DFT results

When PdIrBaO6 (P312) (ε_biax = -2.4% in the (0001) plane) is calculated with BLYP, the density of states within about 0.2 eV of the Fermi level is 0.292 states/eV per atom, the spin polarisation near the Fermi level is 21.87 % and the largest spin moment on one atom is 1.337 μB.